Computed values

DFT-HSE06 gives fluorine interstitial (F_i) in amorphous Ga-Zn oxide with Ga:Zn = 2:1 (mean over 5 sites with 2 Ga around the defect's anion) (remark: a learned potential made the glass; not checked against measurements; a lower hop is often missed; one hop doesn't show how mobile it is) a minimum Ea for a single F hop (q = -1) of 0.67 eV.
harmonic transition-state theory on r²SCAN+rVV10//rev-vdW-DF2 predicts that the elementary step SiH2Cl2* → SiHCl2* + H* on TaSi2(10-12) (Si termination) with N(CH3)2 pre-adsorbed at 3.9 per nm² (simulation cell of 1.53 nm² in the surface plane) (remark: the same calculation in rev-vdW-DF2 missed its lab check on clean surfaces' barriers; the layer rearranges into a higher form than its reference, and a lower one may exist; getting through the layer probably has a higher barrier) has a base-10 logarithm of the reaction probability per incident gas molecule at 300 °C, if not blocked by the layer of -3.1.
r²SCAN+rVV10 predicts that the reaction Si-H + H2 → Si-H + H2 of one molecule with one Si-H bond in Si52N56H16 supercell representing Si-rich amorphous SiN:H with 13 at% H (at one 1.5 Å bond picked for a low transition state, with the attacked Si bonded to 1 H, 1 N and 2 Si, and the leaving H to 1 Si, in the product) (remark: the glass is a bond-switching model; the search may have missed a lower form) has a Si(attacked)–H(attacking, from the molecule) distance of 1.50 angstrom.
PBEsol on HSE06 geometries predicts that Ti on Al's site next to Y on Al's site in wurtzite AlN [P63mc] (charge -1, spin 1, about Cs symmetry, nucleus: Ti with 5 N at 2.04 to 2.69 Å, part of the defect and with the most spin) (remark: transition-metal guests' couplings missed their lab check; much of the isotropic part may be the PAW potential's error; the orbital term is left out, and may be large) has a ⁴⁷Ti isotropic hyperfine coupling constant of 20.8 MHz.
rev-vdW-DF2//r²SCAN+rVV10 predicts that the etch step (*N)2(*NH)SiF + HCl(g) + NH3(g) → (*N)2SiClF···*NH2 + NH3(g) (HCl adding across the Si-N back bond (to *NH), with NH3 as the proton's relay) on β-Si3N4(0001) with 6.0 × 10¹⁴ NH2/cm² and 6.0 × 10¹⁴ NH/cm² (periodic slab with a lateral area of 1.50 nm²) (remark: not checked against measurements; a proton is already shared or passed in the adsorbed state) has a total adsorption energy of the two co-adsorbed reactants (negative for exothermic adsorption) of -1.60 eV.
optB88-vdW//rev-vdW-DF2 gives the reaction Cu(P(CH3)3)(acac)* → Cu(CH3C(O)CHC(CH2)O)(P(CH3)3)* + H* on Al-terminated θ-CuAl2(001) precovered with 1.6 acac per nm² (1.83 nm² cell, acac: acetylacetonate) (remark: the same calculation in rev-vdW-DF2 missed its lab check on clean surfaces' barriers; the surface itself rearranges) a transition-state energy relative to that on the clean surface, both referenced to the gas phase of -0.22 eV.
optB88-vdW//rev-vdW-DF2 predicts that the reaction Ni(dmap)2(g) + Al(CH3CH(CH2)CH3)3(g) → NiAl(s) + 2 CH3N(CH3)CH2C(CH3)O(g) + 3 CH3C(CH2)CH3(g) + 5/2 H2(g) (dmap: 1-dimethylamino-2-propoxide) (remark: this method missed its lab check, putting depositions too far uphill) has an E_elec(products) − E_elec(reactants) of 2.04 eV, a thermodynamic driving force as ΔG of reaction at 200 °C, each gas at 1 bar of -3.07 eV, a thermodynamic driving force as ΔG of reaction at 300 °C, each gas at 1 bar of -3.97 eV and a thermodynamic driving force as ΔG of reaction at 400 °C, each gas at 1 bar of -4.88 eV.
LAK on r²SCAN geometries gives an O atom (bonded to 3 In and 1 Zn; 2.53 Å from the defect) at an O vacancy (charge +2; the missing O was bonded to 4 In; nearest metals In at 2.1 Å, In at 2.2 Å, In at 2.5 Å, In at 2.6 Å and Zn at 3.4 Å) in non-crystalline In–Ga–Zn oxide with [In]:[Ga]:[Zn] = 10:1:1 (remark: such values missed their lab check; a learned potential made the glass) a ¹⁷O quadrupolar coupling constant C_Q of -2.96 MHz.
r²SCAN+rVV10 gives a bilayer of WSiGeN4 (N-Si-N-W-N-Ge-N from the bottom) on MoSi2N4 sliding from AbBcBbA BaAcAaB to AbBcBbA CbBaBbC stacking (sites lettered from the bottom, anions in capitals, strained to a common lattice) (remark: not checked against measurements) a unit cell length a of 2.917 angstrom, an in-plane biaxial strain of the MoSi2N4 layer of 0.9 %, a biaxial strain of the WSiGeN4 (N-Si-N-W-N-Ge-N from the bottom) layer of -0.94 %, a magnitude of the electrostatic potential difference between the vacua on either side of a lone WSiGeN4 layer on this lattice of 0.557 V, a change in the electrostatic potential jump, upper minus lower vacuum of 0.8 mV and a switchable P_2D (half the absolute change in vertical dipole per area) of 0.003 pC/m.
DFT-PBEsol gives perovskite BaTiO3:Pb (1 Pb_Ba per 8 f.u.) (R3m structure at its equilibrium lattice parameters) (remark: not checked against measurements) a lowest zone-center optical phonon frequency of the 40-atom cell without LO-TO splitting of 48 cm-1 and a maximum zone-center optical frequency ω_max for the 40-atom cell excluding LO-TO splitting of 772 cm-1.
r²SCAN on HSE06 geometries gives the W_Hf–V_O center in monoclinic HfO2 (charge +1, spin 1/2, on the O site with 4 Hf at a mean 2.20 Å, about C1 symmetry, nucleus: Hf with 6 O at 2.03 to 2.25 Å, 3.38 Å from the atom with the most spin) a Voronoi spin population of the atom of -0.011 electrons.
LAK on r²SCAN+rVV10 geometries predicts that 2H-phase MoTe2 (P63/mmc) with 4.17% Nb-for-Mo substitution (dopant concentration 5.4×10²⁰ cm⁻³) (bulk layered compound, periodic impurities in the neutral charge state, lattice vectors from r2SCAN+rVV10 before doping, SOC off) (remark: not checked against measurements) has a doping-induced valence band edge shift (aligned at the host cores) of 0.050 eV, a retained spectral weight at the valence band maximum (VBM) of 97 %, a niobium character of the valence band edge of 3.1 %, a ΔE_CBM (doped minus undoped, host cores aligned) of 0.025 eV, a spectral weight retained by the conduction band edge of 98 % and a projection of the CBM state onto Nb of 1.0 %.
DFT-r2SCAN predicts that the 14 O atoms (those within 4 Å of the defect) at an O vacancy (charge 0; the missing O was bonded to 3 Ga; nearest metals Ga at 1.4 Å, Ga at 1.6 Å, Ga at 2.8 Å, Ga at 3.2 Å and Ga at 3.4 Å) in In-Ga-O in the amorphous phase (In:Ga at. ratio 1:5) (remark: not checked against measurements; a learned potential made the glass) has a mean O 1s ΔBE (initial state, same atoms, defective minus defect-free) of -0.02 eV.
RPBE ΔSCF on r²SCAN+rVV10 geometries predicts that an N atom (bonded to 2 C and Ti; N-C 1.45 to 1.46 Å, N-Ti 1.91 Å) of intact adsorbed Ti(NMe2)4 on bare Cu(111) (coverage 0.67 per nm²) (remark: its lab check passed, but had no case like this) has a N 1s BE (vs. EF, one-point calibration to experiment) of 398.18 eV.
LAK on r²SCAN geometries gives an O atom (bonded to 3 Ga; 3.88 Å from the defect) at interstitial H (charge -1; as a hydroxyl; nearest metals Ga at 2.5 Å, Ga at 2.6 Å, Ga at 2.9 Å, Ga at 3.2 Å and Ga at 3.2 Å) in amorphous Ga2O3 (remark: such values missed their lab check; a learned potential made the glass; it may ionize in a larger cell; metals trap two of the electrons) a ¹⁷O quadrupolar coupling constant C_Q of 3.52 MHz.
harmonic transition-state theory on optB88-vdW//rev-vdW-DF2 predicts that the reaction Al(N(CH3)2)2(iPr-amd)* → Al(N(CH3)2)2* + iPr-amd* on Al/Cu-terminated η2-CuAl(001) (axes b < c < a) (iPr-amd: N,N'-diisopropylacetamidinate) (remark: the same calculation in rev-vdW-DF2 missed its lab check on barriers; DFT didn't follow the whole path) has a base-10 logarithm of the forward reaction rate constant in s⁻¹ at 200 °C of -1.2, a base-10 logarithm of the forward reaction rate constant in s⁻¹ at 300 °C of 1.1, a base-10 logarithm of the forward reaction rate constant in s⁻¹ at 400 °C of 2.6, a log10 of the reverse rate constant in s⁻¹ at 300 °C, per site at unit coverages of -5.4 and a log₁₀ of the surface reaction probability per collision from the gas phase at 300 °C of 0.0.
r²SCAN+rVV10//rev-vdW-DF2 gives the dissociation of adsorbed NH3 into adsorbed NH2 and H on Ir(111) with 1.9 preadsorbed Cp ligands per nm² (simulation cell of 1.61 nm² in the surface plane) (remark: the same calculation in rev-vdW-DF2 missed its lab check on clean surfaces' barriers; the layer rearranges into a lower form than its reference; the layer has a lower arrangement that the search missed) an Ea of the reverse step, with the products adsorbed apart as the reference of 1.05 eV.
DFT-r2SCAN predicts that V_Si in zircon-type ZrSiO4 (net spin moment: 1 μB for charge -1, 0 μB for charge -2, metastable defect configuration for charge -2) (remark: one charge is never the lowest (negative U); this method missed its lab check) has a double acceptor level (-1/-2) above Ev of 2.68 eV and a double acceptor level (-1/-2) below Ec of 2.56 eV.
DFT-r2SCAN gives an O atom (bonded to 2 In and 2 Zn; 3.27 Å from the defect) at an O vacancy holding two H (charge 0; as two H on metals; the missing O was bonded to 1 Ga and 3 Zn; nearest metals Zn at 1.9 Å, Zn at 2.0 Å, Zn at 2.5 Å, Ga at 3.2 Å and Zn at 3.3 Å) in non-crystalline In–Ga–Zn oxide with [In]:[Ga]:[Zn] = 2:1:3 (remark: not checked against measurements; a learned potential made the glass; with the core hole its sign may differ) a ΔEB(O 1s, initial state) with respect to the pristine-film O average of 0.37 eV and an initial-state O 1s core-level binding energy shift relative to the same atom in the defect-free structure of 0.28 eV.
RPBE + harmonic transition-state theory on rescaled r²SCAN geometries and vibrations gives interstitial N diffusion in Mo3Si [Pm-3n] (p(N2) = 1 bar, dilute-solution approximation, compound formation neglected) (remark: not checked against measurements) a log₁₀ of the permeability Φ (atoms m⁻¹ s⁻¹) at 100 °C of -25.7, a log₁₀ of the permeability Φ (atoms m⁻¹ s⁻¹) at 400 °C of -6.1 and a log₁₀ of the permeability Φ (atoms m⁻¹ s⁻¹) at 800 °C of 3.0.
rev-vdW-DF2 predicts that the band of the antisymmetric Al-C stretch of CH3 bonded to Al (mixed with the skeletal bend at Al bonded to two C and two O; one mode per cell) at the reacting site before the step AlMe2* → AlMe* + Me* (earlier: AlMe3 monomer dissociates at its bond to Me) on bare amorphous InGaZnO4 (1.2 nm² cell) (remark: such values missed their lab check in r2SCAN+rVV10; one small patch, and a learned potential made the glass) has a harmonic frequency of 654 cm-1.
DFT-PBEsol predicts that an ordered alloy with Bi substituting for 1 of 8 P atoms in InP [F-43m] (neutral In8P7Bi supercell, space group F-43m, uniaxial tension along [111], all other stress components relaxed) has a true tensile stress at 15% strain of 10.4 GPa, a true tensile stress at 16% strain of 10.5 GPa, a true tensile stress at 17.5% strain of 10.3 GPa and a true tensile stress at 20% strain of 6.44 GPa.
r²SCAN+rVV10 gives the ligand transfer F* + B(CH3)3 → CH3* + BF(CH3)2, which hands CH3 to a top Al atom (originally bonded to 5 F) on (11-20) facet of α-AlF3 (lateral cell area of 1.39 nm²) a C-Al separation at the saddle point (bond formed in the reaction) of 1.99 angstrom, a B-F separation at the saddle point (bond formed in the reaction) of 1.48 angstrom, a r(B-C) at the TS, bond broken of 2.34 angstrom, a r(F-Al) at the TS, bond broken of 1.90 angstrom and a lower bound on the magnitude of the transition-state imaginary frequency of 186 cm-1.
r²SCAN-D4/SMD//B3LYP-D4 gives the aqueous cleavage of the Si-C bond of SiF3-C6H5 (a cluster model of a low-k film, as made or after a plasma) by HF2⁻ (3 extra explicit H2O, [etchant] = 1 M, associative pathway) (remark: this method missed its lab check; no saddle was found, so a constrained structure stands in for it) a free energy of the Si–F bond-forming transition state TS1 relative to the isolated reactants at 25 °C of 27.6 kJ mol⁻¹.
transition-state theory on PBEsol gives a single Cr adatom at a B step (with a triangular microfacet) of Pd(111) (remark: the same calculation in r2SCAN+rVV10 missed its lab check on barriers; the adatom is metastable, as it's lower once it enters or rearranges the surface; the prefactor is assumed, and may be tenfold off) a frequency per pathway of exchange descent at the step edge at 25 °C of 1.1e+10 s⁻¹, a frequency per pathway of exchange descent at the step edge at 100 °C of 3.2e+10 s⁻¹ and a frequency per pathway of exchange descent at the step edge at 250 °C of 1.1e+11 s⁻¹.
HISS predicts that a regular O atom near the interface of Al2O3 on As-terminated In0.5Ga0.5As(001) (1.5 Å into the amorphous Al2O3 from interface 1, the upper As-terminated (001) face of In0.5Ga0.5As against Al2O3, total charge +1, reaction: H in a bond of the channel → H on the interface's O) (remark: one path at one site in one model; an end point may not be fully relaxed; more than one step, with one saddle converged; the path dips below its start; the reactants have a lower arrangement; not checked against measurements) has a ΔE‡ (forward) of 0.51 eV.
r²SCAN+rVV10 predicts that Pca21 Al:ZrO2 (6.25% Al on the cation sublattice, 1.56% compensating V_O on the O sublattice, dopants filling adjacent (001) cation planes in sequence) (at zero stress, Zr30Al2O63 supercell without domain walls, tensor axes: 1 long axis, 3 along P (P = 0 in fluorite)) (remark: not checked against measurements) has an elastic constant C11 of 325 GPa, an elastic constant C22 of 380 GPa, an elastic constant C33 of 379 GPa, an elastic constant C23 of 127 GPa, an elastic constant C13 of 97 GPa and an elastic constant C12 of 128 GPa.
DFT-r2SCAN gives a suspended (001)-oriented film, 1.09 nm in thickness, of HfSi2 [Cmcm] (conduction along [100] at 300 K, 6 atomic planes thick) (remark: not checked against measurements) a ballistic conductance divided by width (Gb/W) of 4.90 G₀/nm, a ballistic conductance per unit cross-sectional area of 0.348 ×10¹⁵ S/m², a (G_bal/A)/(G_bal/A)_bulk of 0.952 and a σ/σ_bulk (same constant τ) of 0.849.
HSE06 on r²SCAN+rVV10 geometries predicts that antipolar orthorhombic Pbca ZrO2 with an uncompensated oxygen-vacancy concentration of 3.12% of O sites (Zr32O62 supercell in its lowest-energy orientation, clamped to the -2% biaxially strained (111) plane of the polar phase) (remark: not checked against measurements) has a ΔE relative to the polar Pca2_1 film of -18.6 meV per formula unit.
r²SCAN+rVV10 predicts that an N atom (in C16H41HfN4; bonded to H, 2 C and Hf) of reacted Hf(NEt2)4 (turned into C16H41HfN4 (with H from the slab, on O)) on Si(100)-(2×1) with every dimer capped by one OH and one H, the OH groups aligned on one side of the row (coverage = 0.42/nm2) (remark: the surface is metastable, as it has a lower form; other products may be lower) has a r(N-H) of 1.02 angstrom, a r(N-C) of 1.49 angstrom, a r(N-Hf) of 2.43 angstrom and a vertical distance above the highest heavy atom of the adsorbate-free surface of 1.7 angstrom.
DFT-r2SCAN predicts that 3C-SiC:Be (F-43m, 1.56% of Si sites, [Be] = 7.6×10²⁰ cm⁻³) (periodically repeated neutral impurity with 3m point symmetry, at the pure host's r2SCAN lattice constants, SOC not included) (remark: not checked against measurements; another form is close in energy, and other methods may prefer it; the mass is rough, as the band is strongly mixed) has a Fermi-surface band velocity as a fraction of the undoped band's, corrected for folding by the dopant superlattice of 0.87.
DFT-r2SCAN gives scandium and tungsten co-doped HfO2, antipolar orthorhombic phase (Pbca), at 12.5% and 6.25% of cation sites, respectively (unstressed, disorder represented by a single Hf26Sc4W2O64 quasirandom cell) (remark: not checked against measurements) a ΔE relative to the polar Pca2_1 phase of -7.4 meV per formula unit.